InGaZnO4 (R3m) with Sn on 25% of the Zn sites (3.1×10²¹ cm⁻³) (crystal with Ga and Zn in separate layers, periodic array of neutral dopants, at the undoped r2SCAN lattice, no spin-orbit coupling) was studied in TASK on r²SCAN geometries (remark: not checked against measurements), where its calculated mean energy of the Sn s level in the gap (above the valence band edge) equals 3.07 eV, its calculated bottom of the Sn s level in the gap (above the valence band edge) equals 2.63 eV, its calculated top of the Sn s level in the gap (above the valence band edge) equals 3.29 eV, its filling of the Sn s level in the gap equals 100 % and its share on Sn of the Sn s level in the gap equals 31 %.

A Si atom (in C3H9Si; bonded to 3 C, and to 2 Cu of the surface) of the adsorbed product of the step SiMe3(NMe2) → SiMe3* + NMe2* on uncovered (111) face of copper (coverage = 1.14/nm2) was studied in RPBE ΔSCF on r²SCAN+rVV10 geometries (remark: not checked against measurements; the product may have lower forms), where its core-level Si 2p3/2 binding-energy shift (relative to Si bonded to N and 3 C in gaseous SiMe3(NMe2), after adding the adsorbate-free surface's work function) equals -1.59 eV.

Within r²SCAN+rVV10, La-substituted polar orthorhombic HfO2 with La on 6.25% of cation sites and 1.56% of the O sites vacant to compensate it ((001) film, εxx = εyy = +1%, single SQS cell (Hf30La2O63)) is found to have a mean Born charge of lanthanum of 4.28 e, a mean Born charge of hafnium of 5.17 e and a mean Born charge of oxygen of -2.60 e.

Cu interstitial migration in tetragonal Si2W (space group I4/mmm) was studied in optB86b-vdW on r²SCAN geometries (remark: not checked against measurements), where its migration barrier within the (001) plane equals 3.02 eV and its upper limit on the migration energy for diffusion in all three dimensions equals 3.69 eV.

Within HSE06 ΔSCF on r²SCAN+rVV10 geometries, a surface N atom (bonded to H and Al, and to Hf of the adsorbate; 0.1 Å above the adsorbate-free surface's top heavy atom) beside the adsorbed product of the step N-H* + N-Hf(NH2)3* → (N)2Hf(NH2)2* + NH3 (earlier: HfCl4 binds at N-H and loses Cl as HCl, then NH3 replaces the grafted group's Cl with NH2, releasing HCl (three times)) on AlN(10-10) surface with every topmost Al capped by one NH2 and every topmost N by one H (coverage = 1.08/nm2) (remark: its lab check passed, but had no case like this; the product may have lower forms) is found to have a binding energy Eb of the nitrogen 1s level with respect to the vacuum level of the surface without adsorbates (calibrated to one measured line) of 400.73 eV and a binding energy offset of the nitrogen 1s photoemission peak from the substrate's own peak of -0.21 eV.

gaseous Sn(iPr)(NMe2) (name: (dimethylamido)(isopropyl)tin) was studied in ωB97M-V without VV10//ωB97X-D3(BJ) (remark: not checked against measurements), where its electronic contribution to the mean static polarizability equals 18.2 Å3.

Within RPBE//rev-vdW-DF2, the surface reaction Ti(CH3)2_ads → Ti(CH3)_ads + CH3_ads on C54 TiSi2(111), Si termination (remark: this method puts whole depositions too far uphill) is found to have a reaction energy with each species adsorbed separately of -0.42 eV.

the reaction acac* → CH3C(O)CHC(CH2)O* + H* on Ni/Si-terminated NiSi(111) (acac: acetylacetonate) was studied in rev-vdW-DF2 (remark: not checked against measurements), where its reaction energy with each species adsorbed separately equals -0.23 eV.

Within ωB97X-D3(BJ), gaseous BN (name: boron mononitride) is found to have a B Hirshfeld charge of 0.26 e, a N Hirshfeld charge of -0.26 e, a B Hirshfeld spin population of 1.16 and a N Hirshfeld spin population of 0.84.

Within r²SCAN+rVV10, O/Al(110) with 1.1 O atoms nm⁻² adsorbed on the originally clean surface (0.90 nm² surface cell) (remark: from a provisional projection) is found to have a baseline mean ICOHP per surviving Al–Al back bond, prior to modification, surface Al that goes on to bond 1 added O of -2.03 eV and a mean ICOHP of remaining aluminum–aluminum back bonds after the modification at surface Al attached to 1 added O of -1.75 eV.

Within HSE06 (relaxed in HSE06), O-vacancy defect in a-In-Ga-Zn-O of metal composition In:Ga:Zn = 1:4:1 (atomic) (174-atom model no. 8) (remark: a learned potential made the glass; not checked against measurements) is found to have an Em (long-range, from the deepest site), q = +2 of 1.32 eV.

Interstitial Ga in zinc-blende GaP (space group F-43m) (charge 0, spin 1/2, about Cs symmetry, nucleus: P with 4 Ga at 2.30 to 2.38 Å, 2.3 Å from the atom with the most spin) was studied in hybrid DFT (HSE06) (remark: this charge is never the stable one; the state is in doubt; the isotropic part lacks core polarization), where its A_iso(³¹P) equals 141 MHz and its axial hyperfine parameter b of phosphorus-31 (with A∥ = a + 2b) equals 18.0 MHz.

Within r²SCAN+rVV10 on rescaled rev-vdW-DF2 geometries, a substitutional I atom in the top layer of Pd(111) (I does not stay on-site when relaxed) (remark: the same calculation in rev-vdW-DF2 missed its lab check on pure metals) is found to have a substitutional formation energy E_f (μ_I from gaseous HI minus 1/2 H2, μ_Pd from bulk solid Pd) of -1.59 eV and a segregation energy relative to the equivalent site 4.5 Å below the surface (negative if this site is favored) of -2.00 eV.

HfCl4 adsorbed on a full inhibitor layer of iodoethane (bound by EtI → C2H4* + I* + ½ H2; 2.5 per nm²), less one molecule per cell, on clean (0001) facet of Ru (10 Pa gas pressure, 1.57 nm² cell) was studied in transition-state theory on optB88-vdW//r²SCAN+rVV10 (remark: not checked against measurements; with estimated vibrations), where its log10 of the fractional coverage of physisorbed or chemisorbed intact molecules in equilibrium with the gas at 250 °C, not counting reactions equals 0.0.

the gas-phase dissociation SnH3(NHMe)⁻ → SnH3⁻ + NHMe was studied in ωB97M-V//ωB97X-D3(BJ) (remark: not checked against measurements; the ion is at best metastable), where its reaction energy for dissociation at 0 K equals 0.61 eV.

individual Ru atom on a free-standing 1H-WSe2 monolayer in which O occupies one Se site of the upper Se plane was studied in r²SCAN+rVV10 (remark: not checked against measurements; assumes that the spin changes freely; a lower state that displaces an atom of the sheet isn't counted), where its permeation barrier across the sheet, referenced to the lowest-energy site equals 1.91 eV.

The etch step H2O2(g) → H2O (near the surface, with no covalent bond to it) + O (on its neighbour Si and a further Si), with the surface's Si-Si parted (the first reaction of H2O2 near the Si-Si back bond of (*Si)2(*SiH)SiH) on Si(100)-(2×1):H with one H on each dimer atom (1.18 nm² surface cell) was studied in RPBE//r²SCAN+rVV10 (remark: not checked against measurements), where its binding energy of the reactant on the surface before reaction (negative if bound) equals 0.14 eV and its ΔE from the separated reactants to the product equals -3.98 eV.

the cleavage of the Y–O bond by aqueous F⁻ in the YCl2(H2O)-OY(OH)2(H2O) cluster model of Y2O3 (3 extra explicit H2O, [etchant] = 1 M, incoming ligand coordinates to the metal first) was studied in ωB97M-V/SMD//B3LYP-D4 (remark: this method missed its lab check; the metal has fewer neighbors than in many solids, so may react far more easily than its film; the metal may hold too few waters; ωB97M-V's barriers on metals are below measured ones; forms with a further bridge, which can be much lower, were left out), where its contribution of the gas-phase electronic energy to Δ‡G at T = 25 °C equals 78.7 kJ mol⁻¹, its contribution of implicit solvation to the free energy of activation at 25 °C equals -17.8 kJ mol⁻¹, its vibrational zero-point term in the activation Gibbs energy at T = 25 °C equals -6.9 kJ mol⁻¹, its thermal enthalpy part of the Gibbs energy barrier at 25 °C equals -1.3 kJ mol⁻¹ and its activation entropy term −TΔS‡ at 25 °C equals 0.7 kJ mol⁻¹.

Within B2GP-PLYP-D3(BJ)//ωB97X-D3(BJ), the gas-phase dissociative ionization e⁻ + SnMe(OH) → Sn(OH)⁺ + CH3 + 2 e⁻ (remark: not checked against measurements) is found to have a 0 K thermochemical limit for the reaction of 9.08 eV.

Within r²SCAN+rVV10, barium-doped Hf0.25Zr0.75O2, monoclinic P21/c polymorph, 6.25% cation-site substitution, 3.12% of O sites vacant as compensation (zero stress, one Zr23Hf7Ba2O62 special quasirandom structure (SQS)) (remark: not checked against measurements) is found to have an average ion-clamped dielectric constant ε∞ of 4.79.

The band of the O-H stretch of weakly hydrogen-bonded OH bonded to two Hf (one mode per cell) at the reacting site after the step OH* + aniline → NHPh* + H2O on hydroxylated monoclinic HfO2(-111), with 2.3 terminal OH and 2.3 bridging OH per nm² (1.3 nm² cell) was studied in DFT (PBEsol) (remark: not checked against measurements; the product may have lower forms), where its out-of-plane IR intensity per cell equals 47 km/mol.

Within CCSD(T)//PBE0-D3(BJ), the gas-phase reaction MoHBr4 → MoBr3 + HBr (remark: not checked against measurements; the program warned about an electronic state; the products need a change of spin) is found to have a ΔH‡ (298 K), one step of 115.9 kJ mol⁻¹.

A Ga atom (bonded to 4 O at 1.84 to 1.91 Å) in a-InGaZnO4 obtained at a quenching rate of 270 K ps⁻¹ (pristine, quenched model 6) was studied in DFT (r2SCAN) (remark: such values missed their lab check; a learned potential made the glass), where its nuclear quadrupole coupling constant C_Q of ⁷¹Ga equals 13.6 MHz and its electric-field-gradient (EFG) asymmetry η equals 0.77.

Within DFT (r2SCAN), the N_O defect in a-In-Ga-Zn-O with a cation ratio of In:Ga:Zn = 3:1:1 (O site originally coordinated by Ga (1.87 Å) and three In (2.18, 2.25 and 2.30 Å)) (remark: a learned potential made the glass; not checked against measurements, and a related check on crystals missed; a single hole may be bound too weakly; one site in one model) is found to have a transition level ε(+/0) measured down from the CBM of 0.95 eV, a transition level ε(0/-) measured down from the CBM of 0.70 eV, a transition level ε(+/0) measured from the VBM of 0.19 eV and a transition level ε(0/-) measured from the VBM of 0.44 eV.